{"formula": "kyanite (Al2SiO5)", "sg": "P-1", "case": "Cd substituting for Al (site 2 of 4), 1 in 8", "xc": "WC", "total magnetic moment per cell [Bohr magnetons]": 1, "highest spin moment of any atom [Bohr magnetons]": 0.226}
{"formula": "Hf2Ni12P7", "sg": "P-6", "case": "W substituting for Hf (18-fold site), 1 in 4", "xc": "r2SCAN+SOC", "average DOS within approximately ±0.4 eV of the Fermi level [states/eV per atom]": 0.422}
{"formula": "HfTi3Mo4C8", "sg": "P-1", "case": "N substituting for C (site 2 of 3), 1 in 24", "xc": "hybrid DFT (HSE06)", "remark": "doubtful: the cell isn't fully relaxed", "average DOS within approximately ±0.4 eV of the Fermi level [states/eV per atom]": 0.189}
{"formula": "La₂IrPd", "sg": "P2₁/m, monoclinic", "xc": "PET-MAD-S 1.6 (machine-learned potential)", "remark": "without LO-TO splitting", "highest phonon wavenumber at q = 0 (without LO–TO splitting) [cm-1]": 141}
{"formula": "Ca₃Cu₄", "sg": "R3̄, rhombohedral", "case": "gold substituting for copper (AuCu) (site 1 of 3), sublattice concentration 1/16", "xc": "MACE-MPA-0 (machine-learned potential)", "substitution energy [eV]": -1.31}
{"formula": "Ni₅Pd₃Cu₄Sn₄", "sg": "Pmmm, orthorhombic", "xc": "DFT (PBEsol)", "bulk modulus B0 [GPa]": 168}
{"formula": "Ti₂ZnAl(110) slab", "sg": "P4/mmm, tetragonal", "case": "t_film = 3.9 Å", "xc": "hybrid DFT (HSE06)", "average DOS within approximately ±0.2 eV of the Fermi level [states/eV per atom]": 1.077}
{"formula": "Co₁₃Ga₃", "sg": "Amm2, orthorhombic", "case": "aluminum substituting for gallium (AlGa) (next to 11 Co and 1 Ga), sublattice concentration 1/6", "xc": "PET-OMat-S (machine-learned potential)", "substitution energy [eV]": -0.48}
{"formula": "Zr₂SbP", "sg": "P6₃/mmc, hexagonal", "xc": "hybrid DFT (HSE06)", "average DOS within approximately ±0.4 eV of the Fermi level [states/eV per atom]": 0.231}
{"formula": "chalcopyrite AgGaSe₂", "case": "rhenium substituting for silver (ReAg), 25% Re-doped", "measured": "undoped AgGaSe2 (chalcopyrite, I-42d): band gap 1.8 eV (298 K)", "xc": "HLE17", "computed width of the largest electronic gap close to EF [eV]": 0.226, "computed HOMO-LUMO gap [eV]": 0.000}
{"formula": "Cu₂GeTe₃", "sg": "Fdd2, orthorhombic", "case": "neutral germanium-site vacancy (VGe), 24 atoms per supercell, pure elements as reference", "xc": "MACE-MPA-0 (machine-learned potential)", "formation energy [eV]": 1.12}
{"formula": "HfSnS4", "sg": "C2/c", "case": "sheet, 1 layer", "xc": "r2SCAN+rVV10", "IP [eV]": 7.04}
{"formula": "NbRhAl2", "case": "(110) film, about 8 Å thick (on the ordered crystal's own axes), with Co for the outermost Al", "xc": "BLYP", "work function φ [eV]": 3.81}
{"formula": "Ta₂Co₃Si(101̄0) slab", "sg": "P6₃/mmc, hexagonal", "case": "t_film = 4.2 Å", "xc": "r2SCAN+rVV10", "remark": "doubtful: it includes the strain energy of another functional's geometry", "surface energy [J/m²]": 3.57}
{"formula": "NiPt(001) slab", "sg": "I4₁/amd, tetragonal", "case": "t_film = 7.6 Å", "xc": "DFT (PBEsol)", "work function φ [eV]": 5.47}
{"formula": "Nb₄AlSnC₂", "sg": "P6̄m2, hexagonal", "xc": "AM05", "average DOS within approximately ±0.4 eV of the Fermi level [states/eV per atom]": 0.462}
{"formula": "Y₅Bi₄Se(100) slab", "sg": "I4/m, tetragonal", "case": "t_film = 19.4 Å", "xc": "HISS", "work function φ [eV]": 3.43}
{"formula": "Zr₂SSeTe₂", "sg": "Pm, monoclinic", "case": "free-standing 2D crystal, 2 monolayers", "xc": "N12", "average DOS within approximately ±0.2 eV of the Fermi level [states/eV per atom]": 0.195}
{"formula": "TiNiCuAl", "sg": "F4̄3m, cubic", "xc": "DFT (LDA)", "remark": "doubtful: it includes the strain energy of another functional's geometry", "ΔEf [eV/atom]": -0.51}
{"formula": "TiWRh3Co3", "sg": "P-4m2", "xc": "DFT (r2SCAN)", "cell parameter a [angstrom]": 3.681, "c lattice constant [angstrom]": 7.477}
{"formula": "ZrNb₂Mo₂", "case": "(001) surface slab, thickness t ≈ 9 Å (ordered-cell indices), Cr substitution at the outermost Mo sites", "xc": "HSEsol", "net spin moment [μ_B/atom]": 0.61}
{"formula": "anti-CdCl2-type Y₂C", "xc": "DFT (PBEsol)", "average DOS within approximately ±0.2 eV of the Fermi level [states/eV per atom]": 0.930, "mean Fermi speed [10⁵ m/s]": 2.275}
{"formula": "GeSc2Te4", "sg": "I-4m2", "case": "(100) surface, 5.8 Å film", "xc": "DFT (LDA)", "electron affinity χ [eV]": 4.50}
{"formula": "Cs₃Rb₂AuBi₂", "sg": "R3̄m, rhombohedral", "xc": "DFT (r2SCAN)", "computed electronic band gap [eV]": 0.88}